First-principles data

one neon atom on suspended defect-free monolayer 1H-MoTe2 | rev-vdW-DF2 on r2SCAN+rVV10 geometries (remark: r2SCAN+rVV10 missed its lab check on the few such cases measured; partly strain, at r2SCAN+rVV10's lattice constant) | energy relative to the free gas (at the transition state for passing through): 5.42 eV | barrier to pass through the sheet from its physisorption well: 5.45 eV | barrier from its well within the opening to the highest point of its way through: 0.39 eV